DFT results

hydroxylated monoclinic ZrO2(-111), with 4.5 bridging OH per nm², O atom (in OS; bonded to S, and to Zr of the surface) of reacted SOCl2 (split into OS (on O and Zr), HCl (with H from the slab, on Zr) and Cl (on Zr)), coverage 0.75 per nm² by r²SCAN+rVV10 (remark: other products may be lower) -> O–S bond length 1.50 angstrom, O(adsorbate)-Zr(surface) bond distance 2.25 angstrom, height h above the top non-H atom of the adsorbate-free slab 0.8 angstrom